DFT results

* Cu [Fm-3m], Ta-C pair (Ta on Cu's site and interstitial C), 108-site supercell: PBEsol on rescaled r2SCAN geometries (remark: not checked against measurements) binding energy (most stable structure identified, positive for attraction and negative for repulsion) 0.833 eV